| Crystal | Symmetry | Method | Plasma energy [eV] | Root-mean-square Fermi velocity [×10⁵ m/s] | Electrical resistivity times electron MFP [×10⁻¹⁶ Ω m²] | Minimum unscreened plasma frequency [eV] | Maximum Drude plasma frequency [eV] | Product of resistivity and electron mean free path along the most favourable axis [×10⁻¹⁶ Ω m²] |
|---|---|---|---|---|---|---|---|---|
| monoclinic CrEuF5 | No. 14 | r2SCAN+U | 0.70 | 0.56 | 103 | 0.25 | 1.15 | 51.1 |
| tetragonal Sn15La4Ca | No. 123 | r2SCAN | 5.99 | 8.17 | 12.3 | 5.87 | 6.22 | 11.7 |
| Sc5AgZn4 | P4/mmm | r2SCAN | 4.08 | 4.07 | 12.7 | 3.68 | 4.27 | 11.6 |
| orthorhombic Pt6Pd5Ta | No. 71 | r2SCAN | 4.08 | 3.00 | 10.4 | 3.88 | 4.31 | 9.13 |